First-principles data

monoclinic CsBHBr3 (P2_1/c) / HSE06+D3 / magnetic moment per atom: 0.00 μ_B/atom
tetragonal KBa2Ta3O10 (I4mm) / HSE06 / calculated band gap: 3.39 eV [expt.: KBa2Ta3O10 (phase not stated): band gap 3.5 eV (powder)]
tetragonal LuHfPt2Pb (P4_2/mnm) / r2SCAN / magnetic moment per atom: 0.00 μ_B/atom
orthorhombic TiV2Co3B3 (Amm2) / r2SCAN / theoretical density: 6.84 g/cm^3 / cohesive energy per atom: 5.80 eV per atom / D(EF): 0.161 per eV per atom
K3AuS2 (Ibam) / r2SCAN+rVV10 / ΔEf: -1.04 eV per atom
rhombohedral PaZrAs2 (R-3m) / r2SCAN / theoretical density: 8.77 g/cm^3 / cohesive energy per atom: 5.71 eV per atom / D(EF): 0.714 per eV per atom
monoclinic MnCrS2 (P2) / r2SCAN / theoretical density: 4.32 g/cm^3 / cohesive energy per atom: 4.11 eV per atom / D(EF): 0.361 per eV per atom
In(OH)2F (Cc) / r2SCAN+rVV10 / theoretical density: 4.73 g/cm^3 / cohesive energy per atom: 4.02 eV per atom
tetragonal K2AuH5 (P4/mmm) / PBE / magnetic moment per atom: 0.00 μ_B/atom
rhombohedral NbHSe2 (R3m), spin-unpolarized / r2SCAN+rVV10 / theoretical density: 6.16 g/cm^3 / cohesive energy per atom: 4.51 eV per atom
hexagonal NaBaAs (P-62m) / r2SCAN / theoretical density: 4.29 g/cm^3 / energy relative to competing phases: -85 meV/atom / cohesive energy per atom: 3.07 eV per atom
Mn2SiO4 (Pnma) / r2SCAN+U+rVV10 / maximum local moment m_max: 4.25 μB / μ_0M_s: 0.00 T / min(E_non-FM) − EFM: -25 meV per magnetic atom [expt.: ordered moment 5 μB (orthorhombic, for Mn, 4.2 K)]
rock-salt cuprous chloride / r2SCAN+rVV10 / ΔEf: -0.46 eV per atom [expt.: CuCl (F-43m): formation enthalpy -137.2 kJ/mol]
orthorhombic Cs2KTaS4 (P2_12_12_1) / r2SCAN / magnetic moment per atom: 0.00 μ_B/atom
orthorhombic Pd3Pb2S2 (Cmcm) / r2SCAN / theoretical density: 8.93 g/cm^3 / cohesive energy per atom: 3.89 eV per atom / D(EF): 0.218 per eV per atom [expt.: Pd3Pb2S2 (laflammeite, monoclinic): density 9.41 g/cm³ (natural mineral, calculated from X-ray cell)]
cubic RbMnMoF6 (F-43m) / PBE / theoretical density: 3.90 g/cm^3 / energy relative to competing phases: 59 meV/atom / cohesive energy per atom: 4.40 eV per atom
BaCa2Au2As2 (Immm), no spin / PBE / ΔEf: -0.94 eV per atom
orthorhombic LaWC2 (Cmcm) / r2SCAN / ΔEf: -0.21 eV per atom
cubic Be5Al (F-43m) / PBE / calculated band gap: 0.00 eV
hexagonal Hf2Re3Fe (P6_3/mmc) / r2SCAN / energy lowering from the most stable collinear to a non-collinear spin structure: 0.0 meV per magnetic atom / non-collinear energy gain ΔE at fixed cell and atomic positions: 0.0 meV per magnetic atom / energy gain of noncoplanar order over the lowest coplanar or collinear state: 0.0 meV per magnetic atom / stabilization energy of the most stable spin configuration found, collinear or not, relative to the trial's own configuration: 0.0 meV per magnetic atom / net moment per magnetic atom from an unconstrained noncollinear calculation: 0.00 μB / net magnetization after relaxing the spin orientations: 0.00 T
orthorhombic HgCoAlO4 (Imma) / PBE / calculated direct band gap: 0.60 eV
trigonal Mn3Ge2Te6 (P-31c) / r2SCAN / theoretical density: 5.64 g/cm^3 / cohesive energy per atom: 3.16 eV per atom
NaGa2H7 (C2) / r2SCAN / theoretical density: 1.65 g/cm^3 / cohesive energy per atom: 2.35 eV per atom
cubic perovskite TlNiF3 / r2SCAN / theoretical density: 7.84 g/cm^3 / energy relative to competing phases: -7 meV/atom / cohesive energy per atom: 4.02 eV per atom
orthorhombic Rb3I2Br (Immm) / HSE06 / calculated band gap: 4.92 eV
BaTl (I4/mmm) / r2SCAN / theoretical density: 7.50 g/cm^3 / energy relative to competing phases: 6 meV/atom / cohesive energy per atom: 2.59 eV per atom / D(EF): 0.64 per eV per atom
orthorhombic Y2NiSi2 (Amm2) / r2SCAN / maximum local moment m_max: 0.12 μB / μ_0M_s: 0.06 T / spin polarization ratio at the Fermi energy (absolute value): 7 % / min(E_non-FM) − EFM: 9.4 meV per magnetic atom
rhombohedral Ca3AgOsO6 (R-3c) / r2SCAN with spin-orbit coupling, self-consistent / K (self-consistent r2SCAN+SOC): 12.56 MJ/m³ / MAE per magnetic atom (r2SCAN, self-consistent): 11.096 meV
orthorhombic PtGa2MoO6 (Cmmm) / HSE06 / calculated band gap: 0.58 eV
orthorhombic lead(II) selenite (Ama2) / PBE / ΔEf: -1.01 eV per atom [expt.: PbSeO3 (P21/m): formation enthalpy -127.3 kcal/mol (298 K)]
tetragonal Ru5Be3 (I4/mcm) / LDA / magnetic moment per atom: 0.00 μ_B/atom
cubic magnesium scandium sulfide (Fd-3m) / r2SCAN+D3 / magnetic moment per atom: 0.00 μ_B/atom